Computed values

Formula & Symmetry & Theory & Remark & Formation energy referenced to the C2/m phases of Sr3N2 and Sr3P2 [meV per atom] \\
\hline
NPSr3 & Cm & BLYP & doubtful: it includes the strain energy of another functional's geometry & 81.24 \\